With r2SCAN+rVV10, we obtain for Ir₃Ge₇(100) covered by WSi₂(001) a separation work of 2.65 J m-2, a closest atomic contact across the interface of 2.37 Å and a work function of WSi₂ minus that of Ir₃Ge₇ of -0.0466 eV.